| Compound | Case | Theory | Remark | Result |
|---|---|---|---|---|
| V_O with 2 added H near the a-HfO$_2$/a-SiO$_2$ interface | at a depth of 1.5 Å in amorphous SiO$_2$ from interface 1 | HSE | one site in one model; a metastable level; this method missed its lab check | thermodynamic transition level ε(+2/+1) relative to the valence band maximum of amorphous HfO$_2$ 4.25 eV |
| O-vacancy defect near the interface of an amorphous HfO$_2$ film on amorphous Al$_2$O$_3$ | at a depth of 0.9 Å in amorphous Al$_2$O$_3$ from interface 1 | TASK | one site in one model; a metastable level in HSE06; the same calculation in HSE06 missed its lab check | thermodynamic transition level ε(+1/0) relative to the valence band maximum of amorphous HfO$_2$ 2.98 eV |